Computed values

PBE0-D3(BJ)//ωB97X-D3(BJ) gives the gas-phase electron-impact dissociative ionization RuOBr3 + e⁻ → O⁺ + RuBr3 + 2e⁻ (remark: not checked against measurements) a 0 K thermochemical limit for the reaction of 17.92 eV.
r²SCAN-D4//ωB97X-D3(BJ) predicts that the gas-phase dissociative ionization e⁻ + SiMe3(NHSiMe3) → SiMe2(NHSiMe3) + CH3⁺ + 2 e⁻ (remark: not checked against measurements) has a 0 K thermochemical limit for the reaction of 13.75 eV.
r²SCAN-D4//ωB97X-D3(BJ) gives the gas-phase DEA reaction SiOClBr + e⁻ → SiOBr + Cl⁻ (remark: not checked against measurements) a 0 K thermochemical limit for the reaction of 0.60 eV.
ωB97M-V//ωB97X-D3(BJ) predicts that the gas-phase dissociative ionization e⁻ + Me2CO → CH3C(O)CH2⁺ (rearranged) + H + 2 e⁻ (parent molecule: acetone) has a 0 K thermochemical limit for the reaction of 10.81 eV.
ωB97M-V//ωB97X-D3(BJ) predicts that the gas-phase dissociative ionization e⁻ + PH2Br → PHBr⁺ + H + 2 e⁻ (remark: not checked against measurements) has a 0 K thermochemical limit for the reaction of 12.11 eV.
PBE0-D3(BJ)//ωB97X-D3(BJ) gives the gas-phase dissociative electron attachment e⁻ + GeHMe3 → GeHMe2 + CH3⁻ (remark: not checked against measurements) a 0 K thermochemical limit for the reaction of 3.38 eV.
ωB97M-V//ωB97X-D3(BJ) gives the gas-phase electron-impact dissociative ionization e + BCl(AsH3) → B(AsH3)⁺ + Cl + 2e (remark: not checked against measurements; the neutral has a lower form) a 0 K thermochemical limit for the reaction of 11.81 eV.
ωB97M-V//ωB97X-D3(BJ) gives the gas-phase dissociative ionization e⁻ + TiCl(OMe)3 → Ti(OMe)3 + Cl⁺ + 2 e⁻ (remark: not checked against measurements) a 0 K thermochemical limit for the reaction of 17.14 eV.
B2GP-PLYP-D3(BJ)//ωB97X-D3(BJ) predicts that the gas-phase ion-pair formation e⁻ + W(NtBu)2(NMe2) → W(NtBu)2⁺ + NMe2⁻ + e⁻ (remark: not checked against measurements; spin-contaminated) has a 0 K thermochemical limit for the reaction of 10.12 eV.
B2GP-PLYP-D3(BJ)//ωB97X-D3(BJ) gives the gas-phase dissociative electron attachment e⁻ + GeMe3(O2CH) → GeMe2(O2CH) + CH3⁻ (remark: not checked against measurements) a 0 K thermochemical limit for the reaction of 3.50 eV.
PBE0-D3(BJ)//ωB97X-D3(BJ) gives the gas-phase dissociative ionization e⁻ + SnBr2 → SnBr + Br⁺ + 2 e⁻ (remark: not checked against measurements) a 0 K thermochemical limit for the reaction of 15.11 eV.
B2GP-PLYP-D3(BJ)//ωB97X-D3(BJ) predicts that the gas-phase dissociative ionization e⁻ + NEtMe2 → CH3N(CH2)CH2CH3 + H⁺ + 2 e⁻ (parent molecule: ethyldimethylamine) (remark: this method's mean absolute error is over its lab check's limit) has a 0 K thermochemical limit for the reaction of 17.38 eV.
CCSD(T)//ωB97X-D3(BJ) gives IrH(CO)2⁻ formation from gaseous IrH(CO)3 by electron-induced dipolar dissociation with loss of CO⁺ (remark: not checked against measurements) a 0 K thermochemical limit for the reaction of 14.19 eV.
PBE0-D3(BJ)//ωB97X-D3(BJ) predicts that the gas-phase dissociative ionization e⁻ + GeMe3(SiMe3) → GeMe2(SiMe3) + CH3⁺ + 2 e⁻ (remark: not checked against measurements) has a 0 K thermochemical limit for the reaction of 13.17 eV.
ωB97M-V//ωB97X-D3(BJ) gives the gas-phase electron-impact dissociative ionization MoO2Br + e⁻ → O⁺ + MoOBr + 2e⁻ (remark: not checked against measurements) a 0 K thermochemical limit for the reaction of 19.83 eV.
r²SCAN-D4//ωB97X-D3(BJ) gives the reaction ZnCl2(CO)(g) + e⁻ → ZnCl2⁺(g) + CO(g) + 2e⁻ (remark: not checked against measurements) a 0 K thermochemical limit for the reaction of 11.44 eV.
PBE0-D3(BJ)//ωB97X-D3(BJ) gives dissociative electron capture by WCl3(NH2) in the gas phase giving WCl3 + NH2⁻ (remark: not checked against measurements) a 0 K thermochemical limit for the reaction of 3.01 eV.
B2GP-PLYP-D3(BJ)//ωB97X-D3(BJ) predicts that the gas-phase ion-pair formation e⁻ + ZrOCl2 → ZrCl2⁺ + O⁻ + e⁻ (remark: not checked against measurements) has a 0 K thermochemical limit for the reaction of 13.55 eV.
B2GP-PLYP-D3(BJ)//ωB97X-D3(BJ) gives the gas-phase electron-impact dissociative ionization BH(AsH3) + e⁻ → H⁺ + B(AsH3) + 2e⁻ (remark: not checked against measurements; a ground state's spin is unsure; a species has a lower, rearranged form; the neutral has a lower form) a 0 K thermochemical limit for the reaction of 17.16 eV.
CCSD(T)//ωB97X-D3(BJ) gives the gas-phase dissociative electron attachment e⁻ + Hf(O)H → HfO + H⁻ (remark: not checked against measurements) a 0 K thermochemical limit for the reaction of 1.36 eV.
CCSD(T)//ωB97X-D3(BJ) gives the gas-phase dissociative ionization e⁻ + ReO2H → Re(O)H⁺ + O + 2 e⁻ (remark: not checked against measurements; a ground state's spin is unsure) a 0 K thermochemical limit for the reaction of 15.25 eV.
PBE0-D3(BJ)//ωB97X-D3(BJ) predicts that the gas-phase dissociative ionization e⁻ + SbMe2(iPr) → SbMe(iPr)⁺ + CH3 + 2 e⁻ (remark: not checked against measurements) has a 0 K thermochemical limit for the reaction of 9.67 eV.
PBE0-D3(BJ)//ωB97X-D3(BJ) gives the dissociative attachment process e + TiHF3 → H + TiF3⁻ in the gas phase (remark: not checked against measurements) a 0 K thermochemical limit for the reaction of 1.37 eV.
CCSD(T)//ωB97X-D3(BJ) predicts that the gas-phase dissociative electron attachment e⁻ + InMe2Cl → InMeCl + CH3⁻ (remark: not checked against measurements) has a 0 K thermochemical limit for the reaction of 2.62 eV.